Simulation summary

compound, symmetry, case, theory, remark, "equilibrium activation energy for diffusion by the Nb vacancy mechanism, relative to its most stable site (Nb-rich limit) [eV]", "activation energy for C-vacancy-mediated diffusion at equilibrium under Nb-rich conditions, referenced to the most stable site [eV]", "activation energy for Nb-vacancy-mediated diffusion at equilibrium under C-rich conditions, referenced to the most stable site [eV]", "equilibrium activation energy for diffusion by the C vacancy mechanism, relative to its most stable site (C-rich limit) [eV]"
NbC, "Fm-3m, No. 225", "solute Ga atoms, chemical-potential range limited by precipitation of the pure elements or by vacancies forming spontaneously, without other compounds as competing phases", optB86b-vdW on r2SCAN geometries, the same calculation in r2SCAN missed its lab check; this route is in doubt, 7.90, 3.44, 7.78, 3.81